formula & case & functional & remark & result \\
\hline
amorphous HfO$_2$ with 6.7 OH groups/nm² & surface Hf atom (bonded to 6 O, and to O of the adsorbate; 3.2 Å below the adsorbate-free surface's top heavy atom) beside reacted HCOOH (split into CHO2 (on Hf) and H (on O)), adsorbed at a surface density of 0.84 × 10¹⁴ per cm² & HSE06 ΔSCF on r²SCAN+rVV10 geometries & its lab check passed, but had no case like this; one small patch, and a learned potential made the glass; other products may be lower; less sure for a transition metal in a compound & ΔBE(Hf 4f7/2) vs. the substrate peak 0.21 eV \\
a free-standing (001) film of 6 cation layers cut from polar orthorhombic (Pca21) ZrO2 & polar axis c, with 1 × (OH⁻ added on the positive face and H⁺ added on the negative face) per 27 Å² cell & r²SCAN+rVV10 & not checked against measurements; sensitive to the arrangement of H; the k-mesh can miss a band edge & ionization energy I at the face with positive polarization charge 6.42 eV; IP (P⁻ surface) 6.45 eV; electron affinity E$_{vac}$ − E$_C$ on the side with positive bound polarization charge 2.79 eV; electron affinity (negative polarization face) 2.81 eV; computed electronic band gap (counting any surface states) 3.63 eV \\
reaction Mo((CH3)3CN)2Cl2* + O* → Mo(CH3C(CH2)(CH3)N)((CH3)3CN)Cl2* + OH* on Mo(110) & - & r²SCAN+rVV10//rev-vdW-DF2 & this method puts whole depositions too far uphill & ΔE$_r$ (each adsorbed species calculated separately) 0.27 eV \\
amorphous SiO$_2$ with 4.1 OH/nm² & gain peak (mostly the antisymmetric deformation of CH3 bonded to Si) in the infrared difference spectrum (after less before, reacting groups only, field normal to the surface, 20 cm-1 line width) of the step O-H* + SiMe3(OEt) → O-SiMe3* + EtOH, simulation cell of 1.5 nm² & r²SCAN+rVV10 & not checked against measurements; one small patch, and a learned potential made the glass; the product may have lower forms & increase in I$_{IR}$ per cell, reported as one line of the same peak amplitude 6.8 km/mol \\